{"formula": "H/Si(110) (1 H on each first-layer Si)", "case": "reaction Si-H* + SiH3Me → Si-SiH2Me* + H2 (SiH3Me = methylsilane), lateral cell area: 1.25 nm²", "xc": "r2SCAN+rVV10", "remark": "this method missed its lab check on barriers; a lower path may exist", "activation barrier (from the adsorbed state) [eV]": 2.46, "transition-state energy (relative to the separated reactants) [eV]": 2.26}
{"formula": "(101)-oriented α-cristobalite SiO2 with 4.9 single surface silanol groups per square nanometer", "case": "etch step (*O)3SiBr + HCl(g) → (*O)2SiBrCl + *OH (HCl breaking the Si-O back bond), periodic slab with a lateral area of 1.63 nm²", "xc": "RPBE//r2SCAN+rVV10", "remark": "r2SCAN+rVV10 missed its lab check on barriers", "activation barrier (from the adsorbed state) [eV]": 1.83, "transition-state energy (relative to the separated reactants) [eV]": 1.76, "reverse barrier [eV]": 0.39}